DFT results

[r2SCAN+rVV10] Cs3PdF5 (P4/mmm): calculated band gap = 2.58 eV
[r²SCAN] ScNi2Al5 (#139): energy of formation = -0.57 eV per atom
[r²SCAN] LaB6 (Pm-3m): phonon-limited resistivity at 300 K along the best direction in r2SCAN = 7.10 μΩ cm
[r²SCAN] NiRu2Be2Ge (#164): phonon-limited resistivity at 300 K along the best direction in r2SCAN = 9.21 μΩ cm, ratio of the highest to the lowest resistivity by direction in r2SCAN = 1.48, phonon-limited resistivity at 77 K by Ziman's formula in r2SCAN = 1.39 μΩ cm, rise of the phonon-limited resistivity with temperature at 300 K = 0.39 % per K, Drude lifetime of the electrons at 300 K in r2SCAN = 13.0 fs, plasma energy in r2SCAN = 6.03 eV